Calculations on gaseous SiHFClI (name: chlorofluoroiodosilane) with PBE0-D3(BJ)//ωB97X-D3(BJ) yield a vertical ionization energy of 10.15 eV and an adiabatic ionization energy (AIE) of 9.81 eV.
Calculations on the hydrogen–aluminum neutral-atom pair in isolation (zero of energy at infinitely separated atoms, lowest electronic state obtained) with scalar-relativistic PBE0 (remark: not checked against measurements) yield an interaction energy at a separation of 0.05 Å of 2741.3 eV, an interaction energy at a separation of 0.07 Å of 1769.0 eV, an interaction energy at a separation of 0.1 Å of 1072.4 eV, an interaction energy at a separation of 0.125 Å of 762.1 eV, an interaction energy at a separation of 0.15 Å of 564.1 eV and an interaction energy at a separation of 0.2 Å of 335.5 eV.
Calculations on a substrate-free layer, 1.78 nm thick, parallel to the (101) plane of molybdenum disilicide (I4/mmm) (slab of 18 atomic layers cleaved to leave Si 0.99 Å above the underlying Mo plane on each face) with RPBE on rescaled r2SCAN geometries yield an electronic density of states at the Fermi energy, N(E_F) of 0.324 states/(eV atom).
With transition-state theory on r2SCAN+rVV10, we obtain for an isolated Ru adatom on Os(0001) (remark: this method missed its lab check on barriers; functionals disagree on its spin) a hop frequency per pathway in the easiest direction at 25 °C of 22000 s⁻¹, a hop frequency per pathway in the easiest direction at 100 °C of 950000 s⁻¹, a hop frequency per pathway in the easiest direction at 250 °C of 7e+07 s⁻¹ and a hop frequency per pathway in the easiest direction at 400 °C of 7.5e+08 s⁻¹.